Computed values

Within r2SCAN with spin–orbit coupling, conduction electrons in BiSb3Te6 [Cm] (remark: The undoped crystal's own electrons and holes change the coefficient by 10 μV/K or more up to 10¹⁸ per cm³ at 300 K, up to 10¹⁹ at 600 K and up to 10²⁰ at 900 K, and the second set's often at heavier doping and lower temperature too. Those values, of which some even have their sign reversed, hang on the gap, and on giving electrons and holes the same relaxation time. r2SCAN usually makes a gap too narrow. HSE06 gives these bands a gap of 0.12 eV) is found to have a S (900 K, doping 1e+18 cm⁻³) of 30 uV/K, a S (900 K, doping 1e+19 cm⁻³) of 7 uV/K, a S (900 K, doping 1e+20 cm⁻³) of -108 uV/K and a S (900 K, doping 1e+21 cm⁻³) of -79 uV/K.

Hole transport in Li2Nb4O11 [C2/m] was studied in r2SCAN with spin–orbit coupling (remark: The holes are so heavy that they may hop rather than move in bands, which the calculation assumes), where its S (300 K, doping 1e+18 cm⁻³) equals 742 uV/K, its S (300 K, doping 1e+19 cm⁻³) equals 543 uV/K, its S (300 K, doping 1e+20 cm⁻³) equals 343 uV/K and its S (300 K, doping 1e+21 cm⁻³) equals 130 uV/K.

Within HSE06 hybrid DFT, cubic antiperovskite Ca3GeO [Pm-3m] is found to have an ε_inf of 12.8, an optical refractive index of 3.58, a double refraction of 0.000, a reflectance R (hν < Eg) of 0.317 and an electronic part of the polarisability (αel) of 19.8 Å³ per formula unit.

Within r2SCAN+U, CaFeNi2O12P3 [Imma] is found to have a square root of the a-axis mean-square displacement of Ca at 298 K of 0.126 Å, a u_rms(Ca) along b at 298 K of 0.116 Å, an rms displacement of Ca along c at 298 K of 0.085 Å, a square root of the a-axis mean-square displacement of Ni at 298 K of 0.070 Å, a u_rms(Ni) along b at 298 K of 0.064 Å and an rms displacement of Ni along c at 298 K of 0.074 Å.

Holes in BaSr2AsN [P4/mmm] was studied in r2SCAN with spin–orbit coupling (remark: The undoped crystal's own electrons and holes change the coefficient by 10 μV/K or more up to 10¹⁹ per cm³ at 300 K, up to 10²⁰ at 600 K and up to 10²⁰ at 900 K, and the second set's often at heavier doping and lower temperature too. Those values, of which some even have their sign reversed, hang on the gap, and on giving electrons and holes the same relaxation time. r2SCAN usually makes a gap too narrow. HSE06 gives these bands a gap of 0.50 eV), where its S (300 K, doping 1e+18 cm⁻³) equals 10 uV/K, its S (300 K, doping 1e+19 cm⁻³) equals 205 uV/K, its S (300 K, doping 1e+20 cm⁻³) equals 102 uV/K and its S (300 K, doping 1e+21 cm⁻³) equals 50 uV/K.

Within r2SCAN meta-GGA, CaMg2WO6 [R3] is found to have a maximum Pockels coefficient r_max of 7.25 pm/V, a maximum electro-optic figure of merit n³r of 52.2 pm/V and a maximum electro-optic figure of merit n³r/ε (ε along the field) of 3.35 pm/V.

CaMn8S16 [P-3m1] was studied in r2SCAN+rVV10, where its rms displacement of Ca along c at 298 K equals 0.089 Å, its square root of the mean-square displacement (MSD) of Ca along an axis normal to c at 298 K equals 0.120 Å, its rms displacement of Mn along c at 298 K equals 0.103 Å, its square root of the mean-square displacement (MSD) of Mn along an axis normal to c at 298 K equals 0.078 Å, its rms displacement of S along c at 298 K equals 0.103 Å and its square root of the mean-square displacement (MSD) of S along an axis normal to c at 298 K equals 0.090 Å.

Hole transport in BaCaP2Zn [Cmc2_1] was studied in r2SCAN with spin–orbit coupling (remark: The undoped crystal's own electrons and holes change the coefficient by 10 μV/K or more up to 10¹⁸ per cm³ at 900 K, and the second set's often at heavier doping and lower temperature too. Those values hang on the gap, and on giving electrons and holes the same relaxation time. r2SCAN usually makes a gap too narrow. HSE06 gives these bands a gap of 1.18 eV), where its largest ratio of power factor to scattering time at 300 K equals 10 ×10¹⁰ W/(m K² s), its largest ratio of power factor to scattering time at 600 K equals 24 ×10¹⁰ W/(m K² s) and its largest ratio of power factor to scattering time at 900 K equals 38 ×10¹⁰ W/(m K² s).

Hole transport in In2S3 [Imm2] was studied in HSE06 with spin–orbit coupling, where its S (300 K, doping 1e+18 cm⁻³) equals 599 uV/K, its S (300 K, doping 1e+19 cm⁻³) equals 401 uV/K, its S (300 K, doping 1e+20 cm⁻³) equals 209 uV/K and its S (300 K, doping 1e+21 cm⁻³) equals 50 uV/K.

Hole transport in Cu2MgRh4S8 [R-3m] was studied in r2SCAN with spin–orbit coupling (remark: The undoped crystal's own electrons and holes change the coefficient by 10 μV/K or more up to 10¹⁸ per cm³ at 300 K, up to 10²⁰ at 600 K and up to 10²¹ at 900 K, and the second set's often at heavier doping and lower temperature too. Those values, of which some even have their sign reversed, hang on the gap, and on giving electrons and holes the same relaxation time. r2SCAN usually makes a gap too narrow. HSE06 gives these bands a gap of 0.98 eV), where its S (900 K, doping 1e+18 cm⁻³) equals -174 uV/K, its S (900 K, doping 1e+19 cm⁻³) equals -164 uV/K, its S (900 K, doping 1e+20 cm⁻³) equals -33 uV/K and its S (900 K, doping 1e+21 cm⁻³) equals 198 uV/K.

B6O12SZn4 [I-43m] was studied in r2SCAN meta-GGA, where its highest phonon frequency ω_max equals 1160 1/cm, its highest LO phonon frequency at Γ equals 1150 1/cm, its average phonon frequency ⟨ω⟩ equals 574 1/cm, its first-moment Debye temperature equals 1101 K, its largest gap in the phonon spectrum equals 0 1/cm and its zero-point energy equals 106.7 meV/atom.

Holes in Ag2SiS3 [P21/c] was studied in HSE06 with spin–orbit coupling, where its S (600 K, doping 1e+18 cm⁻³) equals 712 uV/K, its S (600 K, doping 1e+19 cm⁻³) equals 514 uV/K, its S (600 K, doping 1e+20 cm⁻³) equals 317 uV/K and its S (600 K, doping 1e+21 cm⁻³) equals 136 uV/K.

Within r2SCAN meta-GGA, Hf2Pt4Sb4Zr [I-42m] is found to have a maximum Pockels coefficient r_max of 2.45 pm/V, a maximum electro-optic figure of merit n³r of 151 pm/V and a maximum electro-optic figure of merit n³r/ε (ε along the field) of 8.30 pm/V.

Within r2SCAN+U, CoO6Sb2 [P4_2/mnm] (T = 300 K) is found to have a frequency below which phonons contribute 50% of κL in 100 nm grains of 118 1/cm and a frequency below which phonons contribute 90% of κL in 100 nm grains of 248 1/cm.

Holes in BiAsS3 [Pnma] was studied in r2SCAN with spin–orbit coupling (remark: The undoped crystal's own electrons and holes change the coefficient by 10 μV/K or more up to 10¹⁹ per cm³ at 900 K, and the second set's often at heavier doping and lower temperature too. Those values hang on the gap, and on giving electrons and holes the same relaxation time. r2SCAN usually makes a gap too narrow. HSE06 gives these bands a gap of 1.29 eV), where its S (300 K, doping 1e+18 cm⁻³) equals 612 uV/K, its S (300 K, doping 1e+19 cm⁻³) equals 416 uV/K, its S (300 K, doping 1e+20 cm⁻³) equals 233 uV/K and its S (300 K, doping 1e+21 cm⁻³) equals 76 uV/K.

Within r2SCAN meta-GGA, monoclinic Pt3Si is found to have a mean force-constant self-term for Pt of 174 N/m and a mean force-constant self-term for Si of 165 N/m.